First-principles data

1. antiperovskite La<sub>3</sub>PbC: r2SCAN with the coupling to phonons electronic specific heat coefficient γ calculated with r2SCAN 10.16 mJ/(mol K²)
2. LiAl<sub>7</sub> (Fm-3m): r2SCAN with the coupling to phonons electronic specific heat coefficient γ calculated with r2SCAN 8.79 mJ/(mol K²)
3. ThBiPo (P4/nmm): r2SCAN with the coupling to phonons electronic specific heat coefficient γ calculated with r2SCAN 3.91 mJ/(mol K²)
4. LiTc<sub>3</sub>Pd<sub>2</sub> (P-6m2): r2SCAN with the coupling to phonons electronic specific heat coefficient γ calculated with r2SCAN 28.42 mJ/(mol K²)
5. Lu<sub>2</sub>RhIr (Fm-3m): r2SCAN with the coupling to phonons electronic specific heat coefficient γ calculated with r2SCAN 2.98 mJ/(mol K²)
6. Mg<sub>2</sub>IrH<sub>6</sub> (Fm-3m): r2SCAN with the coupling to phonons electronic specific heat coefficient γ calculated with r2SCAN 20.80 mJ/(mol K²)
7. HfRhGe (P-62m): r2SCAN with the coupling to phonons electronic specific heat coefficient γ calculated with r2SCAN 6.90 mJ/(mol K²)
8. Li<sub>2</sub>MgB<sub>2</sub> (R-3m): r2SCAN with the coupling to phonons electronic specific heat coefficient γ calculated with r2SCAN 3.44 mJ/(mol K²)